Simulation summary

| compound | symmetry | case | theory | result | experiment |
|---|---|---|---|---|---|
| cubic VC | - | - | LDA | C44 203.6 GPa; polycrystalline Poisson's ratio ν (Hill average) 0.222; polycrystalline P-wave velocity 10.42 km s⁻¹; transverse wave speed cT in a polycrystalline solid 6.231 km s⁻¹; Debye characteristic temperature from elastic data 1004 K | Poisson's ratio 0.22 (cubic) |
| CaPdBr6 | R-3 | - | PBE | Debye characteristic temperature from elastic data 153.9 K | - |
| monoclinic HfTi2VO8 | P2, #3 | -0.8% isotropic strain within the (010) plane | PBEsol | cell length a 4.573 Å; b 5.559 Å; unit cell dimension c 4.917 Å; calculated density 6.023 g cm⁻³; average nearest-neighbor distance ⟨dNN⟩ 1.872 Å; shortest bond length from Ti to its first coordination sphere 1.855 Å | - |
| InAlN2 | P3m1 | - | HSE06@PBE | calculated bandgap energy 2.05 eV | Al0.5In0.5N (alloy, wurtzite, P63mc): optical gap 2.56 eV (film, sputtered on sapphire, degenerate n-type 10^20-10^21 cm-3, Burstein-Moss shifted) |
| β-NaFeO2-type MgSiN2 | - | - | PET-OMat-S+D3(BJ) (machine-learned potential) | mean atomic volume 10.6 A^3/atom | - |
| trigonal ordered Sn0.25Ge0.75 | P3m1, #156 | +0.8% isotropic strain within the (0001) plane | GFN1-xTB (tight binding) | energy relative to the unstrained structure 1.185 meV per atom; mean biaxial stress (tension positive) 0.925 GPa | - |
| orthorhombic AuAg2I3 | Cmcm, #63 | - | PBE0@PBE | calculated bandgap energy 1.94 eV | - |
| orthorhombic TaSnW2S8 | Pmm2, #25 | - | PBE+D3(BJ) | mean atomic volume 19.0 A^3/atom | - |
| W2MoO9 | Cmmm | -1.6% uniaxial strain along [001] | PBE | cell length a 7.468 Å; b 12.91 Å; unit cell dimension c 3.768 Å; calculated density 5.556 g cm⁻³; average nearest-neighbor distance ⟨dNN⟩ 1.901 Å; shortest bond length from Mo to its first coordination sphere 1.884 Å | - |
| trigonal In2AlP2As | P3m1, #156 | - | r2SCAN | mean atomic volume 24.7 A^3/atom | - |
| rock-salt GeC | - | - | LDA | mean atomic volume 10.2 A^3/atom | - |
| rhombohedral B2NP | R3m, #160 | - | PBEsol | formation energy per atom -0.35 eV/atom | - |